Simulation summary

Pb4Se3Te [R-3m] | DFT-PBEsol | unit-cell edge length a 4.375 Å | lattice parameter c 42.85 Å | density 8.369 g cm⁻³ | mean nearest-neighbour distance 3.075 Å
WMoS2Te2 [P-6m2] | PBE+D3(BJ) | unit-cell edge length a 3.312 Å | lattice parameter c 12.85 Å | density 8.149 g cm⁻³ | mean nearest-neighbour distance 2.569 Å